compound  symmetry  system  functional  remark  formation energy [eV]
GaSc$_{2}$YN$_{4}$  No. 160  point defect Y$_\text{Ga}^{0}$, 32-atom host supercell, chemical potentials taken from the elemental phases  DFT-PBEsol  doubtful: it includes the strain energy of another functional's geometry  -2.91